First-principles data

formula, system, method, remark, shift of the vacuum level from the unmodified surface (against the potential deep in the slab) [eV]
H-terminated 2×1 diamond(100) surface (one H per dimer atom) carrying 1.0 adsorbed HF per nm², "periodic surface cell, 1.01 nm² in area", rev-vdW-DF2//r²SCAN+rVV10, "a rebuilt layer, which a real surface needn't reach; r2SCAN+rVV10 missed its lab check on level shifts", 0.24
"a rearranged form of amorphous Si3N4 with F and NH, after adsorbing 3.4 HF per nm²", 1.16 nm² cell, rev-vdW-DF2//r²SCAN+rVV10, "a rebuilt layer, which a real surface needn't reach; one patch of a glass that a learned potential made", -0.38
pristine InP(110) after adsorption of 8.2 HCl/nm², "periodic surface cell, 1.47 nm² in area", r²SCAN+rVV10, "a rebuilt layer, which a real surface needn't reach; this method missed its lab check on level shifts", 0.16
"GaN(0001), with NH2 on three in four of the top Ga atoms and NH3 on the rest, after replacing 8.6 NH2 per nm² by Br", 1.05 nm² cell, rev-vdW-DF2//r²SCAN+rVV10, "a rebuilt layer, which a real surface needn't reach; the polar slab has an unscreened field", 2.48
"(010)-oriented α-phase MoO3 (initially adsorbate-free) with 2 Cl substituted per O removed, at 1.5 O removed per nm²", "periodic surface cell, 1.29 nm² in area", rev-vdW-DF2//r²SCAN+rVV10, "a rebuilt layer, which a real surface needn't reach; the slab may be too thin", -0.44
pristine MgO(100) after adsorption of 8.5 HCl/nm², "periodic surface cell, 1.41 nm² in area", r²SCAN+rVV10, "a rebuilt layer, which a real surface needn't reach", 1.86
"4H-SiC(0001) surface with every top-layer Si capped by one H, after 6.1 H per nm² are exchanged for I", "periodic surface cell, 0.98 nm² in area", RPBE//r²SCAN+rVV10, on the hexagonally stacked one of this polytype's two terraces; r2SCAN+rVV10 missed its lab check on level shifts, 0.18
"initially bare α-Al2O3(0001), after replacing 7.3 O per nm² by S", 1.37 nm² cell, HSE06//r²SCAN+rVV10, "a rebuilt layer, which a real surface needn't reach", 1.68
originally bare Cu2O(111) in which 0.8 O per nm² were replaced by 2 Cl apiece, "periodic surface cell, 1.24 nm² in area", RPBE//r²SCAN+rVV10, "a rebuilt layer, which a real surface needn't reach; its electronic state is in doubt", 0.33
"hydroxylated monoclinic ZrO2(001) with a bridging OH coverage of 7.5 per nm², in which 0.9 OH per nm² have been replaced by Cl", "periodic surface cell, 1.07 nm² in area", HSE06//r²SCAN+rVV10, -, 0.33
"(0001) surface of α-quartz SiO2 at 9.7 F nm⁻², after substitution of 0.7 O nm⁻² by 2 F apiece", "periodic surface cell, 1.44 nm² in area", r²SCAN+rVV10, -, 0.01
"germanium (110) surface, fully hydrogen-terminated with one H per top Ge atom, after adsorbing 1.5 H per nm²", "periodic surface cell, 1.36 nm² in area", RPBE//r²SCAN+rVV10, "a rebuilt layer, which a real surface needn't reach; r2SCAN+rVV10 missed its lab check on level shifts", 0.04
"OH/H2O-terminated AlN(0001) (3:1, one ligand on every top Al) after HCl adsorption at 8.0 nm⁻²", "periodic surface cell, 1.00 nm² in area", rev-vdW-DF2//r²SCAN+rVV10, "a rebuilt layer, which a real surface needn't reach; the polar slab has an unscreened field; the starting surface has a lower form", 1.45
"anatase TiO2(001) following replacement of oxygen by chlorine on the bare surface, 3.1 O/nm² removed and 2 Cl added per O", "periodic surface cell, 1.28 nm² in area", RPBE//r²SCAN+rVV10, "a rebuilt layer, which a real surface needn't reach; the starting surface has a lower form", 1.31
"(110) face of hydroxylated rutile SnO2 (terminal OH: 4.7 nm⁻², bridging OH: 4.7 nm⁻²) with 4.7 OH nm⁻² replaced by Br", "periodic surface cell, 1.29 nm² in area", HSE06//r²SCAN+rVV10, sensitive to the slab's thickness, 0.62
"restructured hydroxylated hexagonal La2O3(0001) carrying OH, following ligand exchange of 5.0 OH nm⁻² for Br", "periodic surface cell, 1.20 nm² in area", r²SCAN+rVV10, "a rebuilt layer, which a real surface needn't reach", 2.44
"initially bare monoclinic WO3(001), after replacing 3.7 O per nm² by S", 1.08 nm² cell, rev-vdW-DF2//r²SCAN+rVV10, -, -0.80
"initially bare bixbyite Y2O3(111), after adsorbing 3.1 HCl per nm²", 1.94 nm² cell, rev-vdW-DF2//r²SCAN+rVV10, "a rebuilt layer, which a real surface needn't reach", 0.18
bare TiO2-terminated tetragonal SrTiO3(001) after adsorption of 7.4 HF per nm², "periodic surface cell, 1.21 nm² in area", RPBE//r²SCAN+rVV10, "a rebuilt layer, which a real surface needn't reach", 0.05
"Br-covered Si(111) at 7.8 Br atoms/nm², starting from the clean (2×2) reconstruction with adatoms and rest atoms", "periodic surface cell, 1.53 nm² in area", HSE06//r²SCAN+rVV10, "a rebuilt layer, which a real surface needn't reach; r2SCAN+rVV10 missed its lab check on level shifts", 0.73
"initially bare GaAs(110), after adsorbing 2.2 HBr per nm²", 1.35 nm² cell, HSE06//r²SCAN+rVV10, r2SCAN+rVV10 missed its lab check on level shifts, 0.66